compound	symmetry	functional	electron-phonon coupling λ
Pd3CuH2	P-4m2, No. 115	linear response in PBEsol	0.18